We ran LAK on r2SCAN geometries on an In atom (bonded to 6 O; 3.88 Å from the defect) at an O vacancy holding one H (charge +1; as H on metal; the missing O was bonded to 2 In and 2 Ga; nearest metals Ga at 1.8 Å, In at 2.1 Å, Ga at 2.3 Å, In at 2.5 Å and In at 3.6 Å) in amorphous InGaZnO4 (cooled at 270 K/ps) (remark: such values missed their lab check, which had only other elements; a learned potential made the glass) and found that its ¹¹⁵In quadrupolar coupling constant C_Q is 224 MHz.